{"formula": "monoclinic Ba2BePaS5", "sg": "P21", "xc": "r2SCAN+rVV10", "formation enthalpy [eV atom⁻¹]": -2.0}
{"formula": "Sr2Ni2Ge", "sg": "R-3m", "xc": "r2SCAN+rVV10", "formation enthalpy [eV atom⁻¹]": -0.3}
{"formula": "rhombohedral Ce5Ho3N8", "sg": "R-3m", "xc": "r2SCAN", "volume per atom [Å³/atom]": 16}
{"formula": "monoclinic Na2ThUSe4", "sg": "P2/m", "xc": "r2SCAN+rVV10", "formation enthalpy [eV atom⁻¹]": -1.6}
{"formula": "orthorhombic Ra2ZnAs2", "sg": "Ibam", "xc": "r2SCAN+rVV10", "shortest Zn–As bond length [Å]": 2.60, "shortest Ra–Zn bond length [Å]": 3.33}
{"formula": "trigonal CaScNi2P2", "sg": "P-3m1", "xc": "r2SCAN", "electric field gradient Vzz at P [×10²¹ V/m²]": 0.22, "electric field gradient asymmetry η at the phosphorus nucleus": 0.00}
{"formula": "monoclinic Mg3Ag4Ga2", "sg": "C2/m", "xc": "r2SCAN", "volume-normalized absorption cross section of a small nanosphere in water (400–700 nm) [μm²/μm³]": 11, "volume-normalized absorption cross section of a small nanosphere in water (700–1350 nm) [μm²/μm³]": 3.2}
{"formula": "rhombohedral ZrPd12Cu6", "sg": "R-3", "xc": "r2SCAN", "electric field gradient Vzz at Zr [×10²¹ V/m²]": -1.63, "electric field gradient asymmetry η at the zirconium nucleus": 0.00, "abs(CQ) for Zr [MHz]": 6.95, "position of the highest-frequency peak in the zirconium NQR spectrum [MHz]": 2.08, "electric field gradient Vzz at Cu [×10²¹ V/m²]": 0.70, "electric field gradient asymmetry η at the copper nucleus": 0.41}
{"formula": "monoclinic Na2GeO2(OH)2·5H2O", "sg": "P21", "xc": "r2SCAN+rVV10", "electron effective mass me* along the b direction [m_e]": 0.49, "electron effective mass at 5° from the a axis [m_e]": 0.51, "electron m* at 5° relative to the a–b plane normal [m_e]": 0.66}
{"formula": "orthorhombic Na3AsOS3", "sg": "Cmc21", "xc": "r2SCAN", "formation enthalpy [eV atom⁻¹]": -1.2}
{"formula": "tetragonal Y5AuZn2", "sg": "I4/mcm", "xc": "r2SCAN", "electronic density of states at the Fermi level N(EF) [per eV per atom]": 0.97}
{"formula": "orthorhombic K2ZnTe2", "sg": "Ibam", "xc": "r2SCAN+rVV10 shifted to the HSE06 gap", "index of refraction along a at a wavelength of 589 nm": 2.27, "refractive index for 589 nm light polarised parallel to the b-axis": 2.31, "refractive index at 589 nm for light polarized along c": 2.41}